DFT results

AuAl2 in Fm-3m, Ti migration by the vacancy mechanism, on Al's site, paired with a vacancy of Al; PBEsol on r²SCAN geometries (remark: the same calculation in r2SCAN missed its lab check); activation energy of diffusion at a fixed vacancy concentration: 1.01 eV
cubic Al1 Rh1 in Pm-3m, #221, palladium diffusing by the vacancy mechanism, occupying the Rh lattice site, associated with a missing Rh atom; RPBE on r²SCAN geometries (remark: the same calculation in r2SCAN missed its lab check; an upper bound); activation energy of diffusion at a fixed vacancy concentration: 3.01 eV
hexagonal Mo1 P1 in P-6m2, #187, chromium diffusing by the vacancy mechanism, occupying the Mo lattice site, associated with a missing Mo atom; DFT (r2SCAN) (remark: this method missed its lab check); activation energy of diffusion at a fixed vacancy concentration: 3.87 eV
orthorhombic Ni1 Si1 in Pnma, #62, potassium diffusing by the vacancy mechanism, replacing silicon, paired with a silicon vacancy, b the shortest and c the longest axis; optB86b-vdW on r²SCAN geometries (remark: the same calculation in r2SCAN missed its lab check; an upper bound); activation energy of diffusion at a fixed vacancy concentration: 0.26 eV
ScAl in Pm-3m, Ni migration by the vacancy mechanism, on Al's site, paired with a vacancy of Al; PBEsol on r²SCAN geometries (remark: the same calculation in r2SCAN missed its lab check; the whole cell distorts, so it may depend on the cell's size); activation energy of diffusion at a fixed vacancy concentration: 2.14 eV
orthorhombic Ir1 Si1 in Pnma, #62, silver diffusing by the vacancy mechanism, replacing iridium, paired with an iridium vacancy, b the shortest and c the longest axis; DFT (r2SCAN) (remark: this method missed its lab check; an upper bound); activation energy of diffusion at a fixed vacancy concentration: 3.23 eV
Nb2N in P-31m, In migration by the vacancy mechanism, on Nb's site, paired with a vacancy of Nb; PBEsol on r²SCAN geometries (remark: the same calculation in r2SCAN missed its lab check); activation energy of diffusion at a fixed vacancy concentration: 3.01 eV
hexagonal B2 Nb1 in P6/mmm, #191, antimony diffusing by the vacancy mechanism, occupying the Nb lattice site, associated with a missing Nb atom; PBEsol on r²SCAN geometries (remark: the same calculation in r2SCAN missed its lab check); activation energy of diffusion at a fixed vacancy concentration: 5.08 eV
tetragonal Al3 Ru2 in I4/mmm, #139, rhenium diffusing by the vacancy mechanism, occupying the Ru lattice site, associated with a missing Ru atom; RPBE on r²SCAN geometries (remark: the same calculation in r2SCAN missed its lab check); activation energy of diffusion at a fixed vacancy concentration: 2.57 eV
orthorhombic Ni2 Si1 in Pnma, #62, zinc diffusing by the vacancy mechanism, replacing nickel, paired with a nickel vacancy, b the shortest and c the longest axis; RPBE on r²SCAN geometries (remark: the same calculation in r2SCAN missed its lab check); activation energy of diffusion at a fixed vacancy concentration: 0.86 eV
Ta2C in P-3m1, K migration by the vacancy mechanism, on Ta's site, paired with a vacancy of Ta; RPBE on r²SCAN geometries (remark: the same calculation in r2SCAN missed its lab check); activation energy of diffusion at a fixed vacancy concentration: 1.94 eV
cubic Al1 Os1 in Pm-3m, #221, calcium diffusing by the vacancy mechanism, occupying the Al lattice site, associated with a missing Al atom; optB86b-vdW on r²SCAN geometries (remark: the same calculation in r2SCAN missed its lab check; an upper bound); activation energy of diffusion at a fixed vacancy concentration: 3.40 eV
V2AlC in P63/mmc, Fe migration by the vacancy mechanism, on Al's site, paired with a vacancy of Al; RPBE on r²SCAN geometries (remark: the same calculation in r2SCAN missed its lab check); activation energy of diffusion at a fixed vacancy concentration: 0.94 eV
tetragonal Ir1 O2 in P42/mnm, #136, tantalum diffusing by the vacancy mechanism, occupying the Ir lattice site, associated with a missing Ir atom; DFT (r2SCAN) (remark: this method missed its lab check; a lower path may be missing); activation energy of diffusion at a fixed vacancy concentration: 4.50 eV
hexagonal B2 Ta1 in P6/mmm, #191, indium diffusing by the vacancy mechanism, occupying the Ta lattice site, associated with a missing Ta atom; DFT (r2SCAN) (remark: this method missed its lab check; the ideal crystal is unstable in this method); activation energy of diffusion at a fixed vacancy concentration: 5.56 eV
orthorhombic Si2 Ti1 in Cmcm, #63, tungsten diffusing by the vacancy mechanism, replacing titanium, paired with a titanium vacancy, with a < c < b; RPBE on r²SCAN geometries (remark: the same calculation in r2SCAN missed its lab check; an upper bound); activation energy of diffusion at a fixed vacancy concentration: 4.81 eV
trigonal Al3 Ni2 in P-3m1, #164, zinc diffusing by the vacancy mechanism, occupying the Al lattice site, associated with a missing Al atom; PBEsol on r²SCAN geometries (remark: the same calculation in r2SCAN missed its lab check; an upper bound); activation energy of diffusion at a fixed vacancy concentration: 0.63 eV
NbAl3 in I4/mmm, Ga migration by the vacancy mechanism, on Al's site, paired with a vacancy of Al; optB86b-vdW on r²SCAN geometries (remark: the same calculation in r2SCAN missed its lab check); activation energy of diffusion at a fixed vacancy concentration: 0.92 eV
orthorhombic Si2 Zr1 in Cmcm, #63, beryllium diffusing by the vacancy mechanism, on Si's site, paired with a Si vacancy, axes c < a < b; optB86b-vdW on r²SCAN geometries (remark: the same calculation in r2SCAN missed its lab check); activation energy of diffusion at a fixed vacancy concentration: 1.49 eV
hexagonal N1 Ta1 in P-62m, #189, beryllium diffusing by the vacancy mechanism, occupying the Ta lattice site, associated with a missing Ta atom; DFT (r2SCAN) (remark: this method missed its lab check; may not be converged with the cell's size); activation energy of diffusion at a fixed vacancy concentration: 4.31 eV
cubic Mo3 Si1 in Pm-3n, #223, gallium diffusing by the vacancy mechanism, occupying the Mo lattice site, associated with a missing Mo atom; optB86b-vdW on r²SCAN geometries (remark: the same calculation in r2SCAN missed its lab check; an upper bound); activation energy of diffusion at a fixed vacancy concentration: 1.63 eV
cubic Al1 Ir1 in Pm-3m, #221, nickel diffusing by the vacancy mechanism, occupying the Al lattice site, associated with a missing Al atom; DFT (r2SCAN) (remark: this method missed its lab check; the ideal crystal is unstable in this method; may not be converged with the cell's size); activation energy of diffusion at a fixed vacancy concentration: 2.90 eV